* Ca8Fe3N8 [C2/m, monoclinic]: r2SCAN, from the Fermi surface mean plasma energy ħω_p 0.96 eV
* CeSc2S4 (023) [Cmcm, orthorhombic]: r²SCAN surface formation energy 0.74 J m-2
* BaGa2SiSe6 [P1, triclinic]: r2SCANh electronic contribution to the dielectric constant 5.80, frequency of the softest optical mode at the Brillouin-zone center 48 cm^-1, wavenumber of the highest vibrational mode at the Brillouin zone center with TO–LO splitting 453 cm^-1
* dicalcium cuprate [Immm, orthorhombic]: r²SCAN magnetization M 0.00 Bohr magnetons per atom
* CsSrP [P4/nmm, tetragonal]: r²SCAN calculated direct gap Eg^dir 1.79 eV
* Ba2MgAg3Bi4 [P-4m2, tetragonal], pair: Ag Mg: PET-MAD, in a cluster expansion on structures that the potential relaxed and DFT didn't E_ord (MLIP-CE) 17 meV atom⁻¹
* dihafnium sulfide [P-3m1, trigonal]: r²SCAN volume 19.3 Å^3/atom
* ordered Ba0.25Sr0.75O [Pm-3m, cubic]: HSE06 calculated direct gap Eg^dir 3.91 eV, calculated band-gap energy (incl. SOC) 3.79 eV, crystallographic density Dx 5.29 g/cc, energy above the convex hull of competing phases 40 meV atom⁻¹
* CdI2-type MgBr2 [P-3m1]: HSE06+D3 calculated direct gap Eg^dir 5.63 eV, crystallographic density Dx 3.99 g/cc, energy above the convex hull of competing phases -920 meV atom⁻¹; vs lab value: band gap = 8.2 eV, density = 3.7 g/cm³ (298 K)
* CdAlSbS [R3m]: HSE06 volume 27.4 Å^3/atom
* ScVSi [P4/nmm, tetragonal]: GGA-PBEsol maximum local magnetic moment 0.13 Bohr magnetons, spontaneous magnetization 0.08 T, absolute DOS spin polarization at EF 2 %, energetic preference for ferromagnetism over the lowest-lying alternative ordering 5 meV per magnetic atom
* Gd2MoO6 [I41/acd]: derived from Berry phases for the Born charges (r2SCAN+U) largest principal Born effective charge of Mo 5.29 e
* Hf2MoPd [Fm-3m]: r²SCAN magnetization M 0.00 Bohr magnetons per atom
* Ba(O2)3 [C2/c, monoclinic]: Meep, on r2SCAN with the gap of HSE06 WGP extinction ratio at 365 nm 0.0 dB, wire grid polarizer transmission (365 nm) 97 %
* Y4In3 [R-3, rhombohedral]: r²SCAN enthalpy of formation -0.55 eV per atom
* calcium monophosphide [P-62m, hexagonal]: r²SCAN highest principal lattice thermal conductivity (LTC) at 300 K from an r2SCAN phonon BTE calculation 8.98 W/(m·K), ratio of polycrystalline to single-crystal lattice thermal conductivity for 50 nm grains at 300 K in r2SCAN 59.3 %
* CsPrMnTe3 [Cmcm, orthorhombic]: Boltzmann equation in r2SCAN+rVV10 (remark: without scattering by spins) max/min LTC anisotropy at 300 K (DFT-r2SCAN + BTE) 3.77, lowest directional κL at 300 K (r2SCAN, phonon BTE) 0.42 W/(m·K), average lattice thermal conductivity at 300 K (r2SCAN+rVV10) 1 W/(m·K)
* BaMg2V2O8 [I4_1/acd, tetragonal]: Boltzmann equation in r2SCAN+U relative contribution of phonon coherences to the lattice thermal conductivity at 300 K (BTE, r2SCAN+U) 23.51 %, mean phonon Γ/ω at 300 K (r2SCAN+U BTE) 1.80 %
* ordered GaSb0.25As0.75 [P-43m, cubic]: G0W0 from r2SCAN (with r2SCAN's spin-orbit coupling added) calculated spin-orbit-corrected G0W0 minimum direct gap 0.75 eV, calculated direct QP gap minus fundamental QP gap (G_0W_0, SOC included) 0.00 eV
* Tl2Mn2(SO4)3 [P2_13, cubic]: r2SCAN+U calculated direct gap Eg^dir 4.41 eV
* Cs2NaHoCl6 [Fm-3m]: r2SCAN+rVV10 (remark: 4f moments left out) magnetization M 0.00 Bohr magnetons per atom
* RbAlTi3O8 [Cm, monoclinic]: r²SCAN calculated bandgap 3.04 eV
* 1:2 ordered perovskite barium zinc tantalate: r²SCAN r2SCAN electronic dielectric constant 4.46
* Sr2MnZn2As2O2 [I4/mmm, tetragonal]: r²SCAN enthalpy of formation -1.57 eV per atom
* Mn13Fe3 [Amm2, orthorhombic]: r2SCAN+DMFT at 600 K with a fixed double counting, paramagnetic, with an assumed rate for phonons paramagnetic-state electrical resistivity at 600 K from dynamical mean-field theory 105 μΩ·cm, DMFT thermopower in the paramagnetic state at 600 K -4 uV/K
* Ca3TaN3 [Cmcm]: r²SCAN bulk modulus 88 GPa
* BaYAgTe3 [Cmcm, orthorhombic]: HSE06 calculated bandgap 1.36 eV
* Zn2AlO2N [Cmc21]: r²SCAN highest principal lattice thermal conductivity (LTC) at 300 K from an r2SCAN phonon BTE calculation 26.55 W/(m·K)
* diindium pentatelluride(I): r2SCAN+rVV10 magnetization M 0.00 Bohr magnetons per atom
* SiAs4S7 [P-3m1, trigonal]: HSE06+D3 magnetization M 0.00 Bohr magnetons per atom
* Bi4In2S9 [P-3c1, trigonal]: Boltzmann equation in r2SCAN+rVV10 off-diagonal share of the lattice thermal conductivity at 300 K from r2SCAN Boltzmann transport 33.73 %, max/min LTC anisotropy at 300 K (DFT-r2SCAN + BTE) 1.18, lowest directional κL at 300 K (r2SCAN, phonon BTE) 1.22 W/(m·K), average relative linewidth ⟨Γ/ω⟩ at 300 K from the r2SCAN phonon Boltzmann equation 5.39 %, direction-averaged lattice contribution to the thermal conductivity at 300 K from Boltzmann transport theory at the r2SCAN level 1.29 W/(m·K)
* ZnPtO3 [R3c, rhombohedral]: r²SCAN crystallographic density Dx 9.66 g/cc, energy above the convex hull of competing phases 62 meV atom⁻¹, energy of cohesion 4.09 eV per atom